{"compound": "a-Hf–Zr–O (21.3 at.% Hf, 12 at.% Zr and 66.7 at.% O)", "method": "r2SCAN+rVV10", "remark": "a learned potential made the glass", "Cahill-Pohl minimum thermal conductivity at 300 K [W/m·K]": 0.96, "high-temperature minimum thermal conductivity (Cahill model) [W/m·K]": 1.1, "longitudinal wave velocity [km s⁻¹]": 5.13, "shear-wave velocity VS [km s⁻¹]": 2.64}
{"compound": "As₃₆Ga₆Te₅₈ glass", "method": "r2SCAN+rVV10", "remark": "a learned potential made the glass", "mass per unit volume [g/cc]": 5.38}
{"compound": "Ge₁₆Sb₁₄Se₇₀ glass", "method": "r2SCAN+D3", "remark": "a learned potential made the glass", "formation energy E_f [eV per atom]": -0.147}
{"compound": "Si₀.₇C₀.₁₃H₀.₁₂N₀.₀₅ glass (ρ = 2.350 g/cm³)", "method": "r2SCAN+rVV10", "remark": "a learned potential made the glass", "Cahill-Pohl minimum thermal conductivity at 300 K [W/m·K]": 1.2, "high-temperature minimum thermal conductivity (Cahill model) [W/m·K]": 1.5, "longitudinal wave velocity [km s⁻¹]": 7.92, "shear-wave velocity VS [km s⁻¹]": 4.68}